formula; space group; case; functional; remark; result
LiMnPO4; Cmcm, No. 63; neutral O monovacancy (3-fold site), 28 atoms/cell; mBEEF; not the ground state; "net spin moment of the cell 20 μB; largest spin moment on one atom 4.607 μB"
Gd6AsO8; P3, No. 143; middle pair; r2SCAN meta-GGA; doubtful; "net spin moment of the cell 85.25 μB; largest spin moment on one atom 6.936 μB"
C40 CrSi2; P6222; Y substituting for Cr, 1 in 9; mBJ; doubtful: the moment doesn't fit the electron count, so bands are partly filled on this k-mesh; "net spin moment of the cell 0.898 μB; largest spin moment on one atom 0.172 μB"
SrMg5P4; P-3m1, No. 164; neutral P monovacancy (4-fold site), 40 atoms/cell; DFT-LDA; doubtful: the k-mesh, or the interpolation on it, may be too coarse; "net spin moment of the cell 0.084 μB; largest spin moment on one atom 0.003 μB"
Co6SiGe2; P-62m, No. 189; Zn-for-Ge substitution, 1 out of 6; r2SCAN+rVV10; doubtful; net spin moment of the cell 22.56 μB
wolframite-type NiMoO4; P2/c; Rh substituting for Ni, 1 in 4; DFT (PBEsol); not the ground state; "net spin moment of the cell 5 μB; largest spin moment on one atom 1.357 μB"
Ca2LaAgF8; I4/mmm, No. 139; neutral Ca monovacancy, 24 atoms/cell; TASK; -; "net spin moment of the cell 2 μB; largest spin moment on one atom 0.634 μB"
WO3; Pm-3m, No. 221; Pt-for-W substitution, Pt doping level: 25%; DFT (PBEsol); -; "net spin moment of the cell 2 μB; largest spin moment on one atom 0.464 μB"
LiHFeAsO5; P-1, No. 2; Mg-for-Li substitution, 1 out of 4; DFT (PBEsol); not the ground state; "net spin moment of the cell 19 μB; largest spin moment on one atom 3.870 μB"
Ga8TeSe5S2; P3m1; neutral S-on-Ga antisite (site 7 of 8), 48-atom cell; r2SCAN+D3(BJ); -; "net spin moment of the cell 0.994 μB; largest spin moment on one atom 0.221 μB"
Zr2TiGeO8; P2, No. 3; Al-for-Ge substitution, 1 out of 4; r2SCAN+rVV10; -; "net spin moment of the cell 1 μB; largest spin moment on one atom 0.374 μB"
CaRuO4; I41; neutral Cu interstitial, 24-atom cell; r2SCAN meta-GGA; -; "net spin moment of the cell 1 μB; largest spin moment on one atom 0.890 μB"
In2Ga4AlSb7; Imm2, No. 44; neutral antisite In on the Sb sublattice (next to 1 Al and 3 Ga), 28 atoms/cell; r2SCAN meta-GGA; doubtful; "net spin moment of the cell 0.222 μB; largest spin moment on one atom 0.032 μB"
ZnTe; P6_422, No. 181; Fe-for-Zn substitution, 1 out of 12; DFT (PBEsol); doubtful: the moment doesn't fit the electron count, so bands are partly filled on this k-mesh; "net spin moment of the cell 3.784 μB; largest spin moment on one atom 3.110 μB"
zinc-blende MgSe; -; Cr-for-Mg substitution, Cr doping level: 12.5%; SCAN+rVV10; -; "net spin moment of the cell 4 μB; largest spin moment on one atom 3.780 μB"
KCuS; P63/mmc; neutral Cu vacancy, 24-atom cell; DFT-LDA; doubtful; "net spin moment of the cell 0.221 μB; largest spin moment on one atom 0.035 μB"